According to DFT (r2SCAN), intermetallic MnPd₂Zn in Pmma, No. 51 has a max. atomic moment of 4.10 Bohr magnetons, a magnetization of 0.00 T, a magnitude of the spin polarization at the Fermi level of 0.00 % and an energetic preference for ferromagnetism over the lowest-lying alternative ordering of -25 meV per magnetic atom.
According to DFT (r2SCAN), Heusler Co2MnSi in Fm-3m has a max. atomic moment of 3.08 Bohr magnetons, a magnetization of 1.34 T, a magnitude of the spin polarization at the Fermi level of 100 % and an energetic preference for ferromagnetism over the lowest-lying alternative ordering of 182 meV per magnetic atom. As measured, it has an ordered moment of 3.57 μB (Heusler, for Mn) and a saturation magnetisation of 1.282 T (bulk).
According to DFT (r2SCAN), SrCa₃Ti₃VN₈ in Pmm2, No. 25 has a max. atomic moment of 0.58 Bohr magnetons, a magnetization of 0.00 T and a magnitude of the spin polarization at the Fermi level of 0.00 %.
At the DFT (r2SCAN) level, intermetallic Mn₃Zn in P4/nmm, No. 129 shows a max. atomic moment of 3.82 Bohr magnetons, a magnetization of 0.00 T, a magnitude of the spin polarization at the Fermi level of 0.00 % and an energetic preference for ferromagnetism over the lowest-lying alternative ordering of -160 meV per magnetic atom.